Calculated properties

polar orthorhombic (Pca21) HfO2 with Ba on 6.25% of the cation sites and compensating vacancies on 3.12% of the O sites, clamped to the polar phase's (001) plane at +2% biaxial strain, in its own lowest orientation, one quasi-random Hf30Ba2O62 cell by DFT (PBEsol) (remark: not checked against measurements) → calculated band gap (counting any defect levels) 3.8 eV
anion-substituted WZ ZnO ([Se] = 8.33% of anions), Zn48O44Se4 cell at zero stress, most favorable ferroelectric switching path found without constraints in 48 formula units by HSE06 on r²SCAN+rVV10 geometries → calculated band gap (at the transition state) 2.1 eV